We ran DFT (r2SCAN) on B2Ru5SiTi2 [#127] and found that its Re(ε) at 633 nm is 16 and its absorptive part ε2 of the complex permittivity for 633 nm light is 29.